Calculated properties

formula, symmetry, case, theory, result
ZrMoSi₄, P2, "ε_[001] = -0.8%, uniaxial", DFT (PBEsol), D(E) averaged from about 0.4 eV below to about 0.4 eV above EF 0.317 states/eV per atom
TaNb₂C₃, P2/m, -, r2SCAN meta-GGA, D(E) averaged from about 0.4 eV below to about 0.4 eV above EF 0.333 states/eV per atom
SbB₂As₃, P3̄m1, -, PBE+D3, D(E) averaged from about 0.4 eV below to about 0.4 eV above EF 0.311 states/eV per atom
pyrite-type CoSe₂, -, -, DFT-LDA, D(E) averaged from about 0.4 eV below to about 0.4 eV above EF 0.711 states/eV per atom; largest atomic spin magnetic moment 0.000 Bohr magnetons